Simulation summary

crystal & space group & system & method & average volume per atom [Å³ per atom] \\
\hline
Hf2RuPdP2 & P-4m2 & - & HSE & 17.4 \\
C1 S2 & Cmce & at 0.5 GPa & r²SCAN+D3(BJ) & 24.2 \\